DFT results

The recoil ejection of Al from the surface of AlN(0001), with three F for every four top Al atoms (kick along the outward normal to the Al atom, which has 3 Al-N and 2 Al-F bonds to the surface and lies 1.69 Å below the highest atom, 1.00 nm² cell at 0 K, one trajectory after a recoil of 18.23 eV) was studied in r2SCAN molecular dynamics, where its atomic-sphere-projected spin magnetic moment of the aluminum at 41.78 fs into the trajectory equals 0.00 μB, its atomic-sphere-projected spin magnetic moment of the aluminum at 48.82 fs into the trajectory equals 0.00 μB, its atomic-sphere-projected spin magnetic moment of the aluminum at 58.16 fs into the trajectory equals 0.00 μB, its atomic-sphere-projected spin magnetic moment of the aluminum at 68.61 fs into the trajectory equals 0.02 μB and its atomic-sphere-projected spin magnetic moment of the aluminum at 80 fs into the trajectory equals 0.07 μB.